Simulation summary

Crystal	Symmetry	System	Method	Remark	Result
the aqueous cleavage of the Ga-O bond of Ga(OH)2(H2O)-OIn(OH)2(H2O) (a cluster model of an oxide of In, Ga, Zn or Sn, such as IGZO or ITO) by H2O2 (keeping its O-O bond)	-	3 further explicit waters, etchant at 1 mol/L, a path on which the metal first binds the new group	ωB97M-V/C-PCM//B3LYP-D4	this method missed its lab check; the change with temperature is unreliable; the metal has fewer neighbors than in many solids, so may react far more easily than its film; the metal may hold too few waters; ωB97M-V's barriers on metals are below measured ones; forms with a further bridge, which can be much lower, were left out	base-10 logarithm of the per-bond Eyring rate in s⁻¹ at 80 °C and an etchant concentration of 1 mol L⁻¹ 5.7
In-Ga-Zn oxide (amorphous, 2:1:2 metal atomic ratio)	-	O atom (bonded to 2 In and 1 Ga; 3.70 Å from the defect) at an O vacancy holding one H (charge +1; as H on metal; the missing O was bonded to 1 Ga and 3 Zn; nearest metals Zn at 2.0 Å, Zn at 2.2 Å, Ga at 2.3 Å, Zn at 2.7 Å and Zn at 3.3 Å)	r2SCAN meta-GGA	such values missed their lab check; a learned potential made the glass	nuclear quadrupole coupling constant C_Q of ¹⁷O 5.39 MHz; EFG tensor asymmetry 0.63
Ir(111) with no preadsorbed species	-	band of the bend of CH bonded to two C, Ir and Pt (mixed with the rock of CH2 bonded to C and Ir; the 5th highest in wavenumber of 5 such; 3 modes per cell) at the reacting site after the step Pt(MeCp)Me3 → C9H15Pt* + H* (Pt(MeCp)Me3 dissociates at a C-H bond of the ring's methyl), cell covering 1.0 square nanometres	r2SCAN+rVV10	the product may have lower forms	contrib. of named motion to band 54 %
threefold-coordinated C adatom in a hollow site, bonded to three Si and carrying a dangling bond, near SiO2 on the polar faces of 4H-SiC (model 3)	-	0.5 Å into the amorphous SiO2 from interface 1, the Si face, (0001), of 4H-SiC against SiO2, total charge 0, reaction: C• + H2 → C-H + H	LC-ωPBE	one path at one site in one model; the reactants have a lower arrangement; the same calculation in HSE06 missed its lab check	activation barrier in the forward direction 0.19 eV
substitutional magnesium (Mg_Al) near the interface in an amorphous Al2O3-on-InGa3Zn2O8 stack, both layers amorphous	-	at a depth of 0.0 Å in amorphous InGa3Zn2O8 from interface 1, 5-fold coordinated by O	HSE06 hybrid DFT	one site in one model; this method missed its lab check	isotropic O-17 hyperfine coupling constant of the atom with the largest spin density, charge state 0 -46.2 MHz
MoI4 adsorbed on Si-terminated tetragonal MoSi2(112) precovered with 8.1 Cl per nm²	-	1.24 nm² cell	r2SCAN+rVV10//rev-vdW-DF2	the same calculation in rev-vdW-DF2 missed its lab check on clean surfaces; the surface itself rearranges; it may split as it lands; the layer has a lower arrangement that the search missed; may include a further rebuilding of the surface	binding energy to the surface (negative if bound) -0.58 eV
InP	No. 186	B4 structure, fully relaxed (pure) shear in the (10-10)[-12-10] system	GGA-PBEsol	not checked against measurements	engineering shear strain γ_m corresponding to the stress maximum 24.5 %
rutile TiO2	P42/mnm	Co on Ti's site, charge +1, spin 1, about C1 symmetry, nucleus: Ti with 6 O at 1.82 to 2.17 Å, 2.17 Å from the atom with the most spin	PBEsol on HSE06 geometries	this charge is never the stable one	∫(ρ↑ − ρ↓) dV over the atom's Voronoi cell -0.010 electrons
initially bare Cu(100), then modified (added Cl: 7.9 per nm²)	-	recoil ejection of CuCl from the surface, kick along the outward normal to the group CuCl as a whole with ligands that it shared with its neighbours, which has 8 Cu-Cu, 1 Cu-Cl and 3 Cl-Cu bonds to the surface and whose Cu lies 1.66 Å below the highest atom, 1.01 nm² cell at 0 K	r2SCAN meta-GGA	this method missed its lab check on differences between elements' cohesive energies	energy to remove a neutral CuCl fragment to infinity without any relaxation 4.55 eV
wurtzite ZnO(10-10) bearing 11.9 F per nm² after fluorination	-	B atom (in B2H6; bonded to 3 H, and to O of the surface) of reacted B2H6 (rearranged), at a coverage of 0.75/nm²	HSE06 ΔSCF on r2SCAN+rVV10 geometries	not checked against measurements; the surface is metastable, as it has a lower form; other products may be lower	B 1s XPS chemical shift referenced to the B atom bonded to B and 4 H in the free B2H6 molecule 0.02 eV
diamond cubic Si	-	Sb–vacancy pair (E center) (SbSi–VSi), most stable geometry for each charge state	HSE06 hybrid DFT	the spin is unsure	ΔE_f (q = +1, E_F = E_VBM) at a hydrostatic volume change ΔV/V_0 = -1.5% -72 meV; ΔE_f (q = +1, E_F = E_VBM) at a hydrostatic volume change ΔV/V_0 = +1.5% 42 meV; formation energy shift for q = +1 at E_F = E_V under +2% in-plane biaxial strain on (001), energetically preferred orientation 54 meV; ΔE_form (-1% strain, uniaxial stress ∥ [110], q = +1, E_F at VBM, most stable orientation) -88 meV; ΔE_form (+1% strain, uniaxial stress ∥ [110], q = +1, E_F at VBM, most stable orientation) -5 meV
As2Se3 with an amorphous structure	-	reaction Se-Se + H2O → Se-OH + H-Se of one molecule with one Se-Se bond, at the bond with the lowest-energy activated complex found	r2SCAN+rVV10	barely checked against measurements; a learned potential made the glass; probably about 0.2 eV too low, to judge by coupled cluster on molecules	activation energy relative to the molecule's lowest-energy state next to the bond 1.38 eV
clean GaAs(110)	-	surface Ga atom (bonded to 3 As, and to O of the adsorbate; 0.3 Å below the adsorbate-free surface's top heavy atom) beside intact adsorbed AlMe2(OiPr), at a coverage of 0.74/nm²	r2SCAN+rVV10	-	shortest Ga–As bond length 2.44 Å; longest Ga–As bond length 2.49 Å; d(Ga–O_ads) 2.02 Å
otherwise H-covered Ge(110)	-	reaction SiF4(g) → SiF3* + F* (dissociative adsorption) at two bonded surface atoms (bare Ge and bare Ge), 1.36 nm² cell	rev-vdW-DF2//r2SCAN+rVV10	r2SCAN+rVV10 missed its lab check on barriers; a higher saddle may lie on the way	E_a from the adsorbed state 0.87 eV; transition-state energy relative to the separated reactants 0.70 eV; reverse activation barrier E_a(rev) 0.97 eV; overall barrier height, largest energy difference between any state and a later, higher one 0.87 eV
Ta(OH)3Cl2 + H2O → Ta(OH)4Cl + HCl TS (protolysis, gas phase)	-	singlet reaction channel	ωB97X-D3(BJ)	-	magnitude of the imaginary wavenumber 176 1/cm; total Hirshfeld charge of the reactant 1 fragment 0.05 e
hydrogen-free diamond(100) (2×1) symmetric-dimer surface	-	C atom (bonded to O and 2 C, and to C of the surface; one of 2 alike) of intact adsorbed acetylacetone (enol), at a coverage of 0.99/nm²	r2SCAN+rVV10	at best metastable, as a reacted form is lower	C–O bond length 1.41 Å; shortest C–C bond length 1.51 Å; d_max(C–C) 1.57 Å; bond length from adsorbate C to surface C 1.57 Å; z − z(top heavy atom of the adsorbate-free surface) 1.6 Å